DFT results

formula & space group & case & method & result \\
\hline
half-Heusler ScPtSb & - & - & r2SCAN+rVV10 & volume per atom 21 A^3/atom \\
ordered Ga$_{0.875}$Al$_{0.125}$P & F$\bar{4}$3m & - & r²SCAN & volume per atom 20 A^3/atom \\
Ga$_{2}$AsSe & P4/mmm & - & GGA-PBEsol & net spin moment 0.0 μB/atom \\
Ti3N2 & Immm & (105) surface & r²SCAN & surface formation energy 2.1 J m-2 \\
ordered InAs$_{0.75}$P$_{0.25}$ & P$\bar{4}$3m & - & QSGW with the vertex & bandgap E$_{g}$ (QSGW + vertex) 0.72 eV; minimum vertical gap E$_{g}$,dir at the vertex-corrected QSGW level 0.72 eV \\
MgF2 & Pbca & (001) surface & r²SCAN & surface formation energy 0.8 J m-2 \\
Ag4MnIr3(SO4)8 & P-1 & - & r2SCANh & volume per atom 13 A^3/atom \\
Na3VO4 & Pmn21 & (010) surface, atoms: as cut & HSE06, as a correction to r2SCAN+rVV10 & HSE06 depth of the valence band maximum below the vacuum level 6.01 eV; electron affinity (EA) from the HSE06 hybrid functional 0.25 eV \\
kesterite-type ZnAg$_2$GeS$_4$ & - & - & HSE06 with spin-orbit coupling where it matters, averaged at 300 K, over all directions & direction-averaged hole mass from HSE06 1.10 m_e \\
alpha-CdSO4 & Pmn21 & - & r²SCAN & modulus of elasticity in shear 29 GPa; elastic modulus 77 GPa \\
BaMnB$_{2}$O$_{5}$ & P2$_{1}$/c & - & r2SCAN+U & crystal density 4.17 g/cm³; decomposition energy (negative if stable) -10 meV/atom \\
(110) Hf$_{7}$TaO$_{16}$ surface & P1 & - & r²SCAN & surface formation energy 1.4 J m-2 \\